Task: estimate the MEAM (force field) result for the (110) surface of FeCo2Ni (space group P4mm) (5.2 Å film).
Answer: surface energy 2.10 J/m2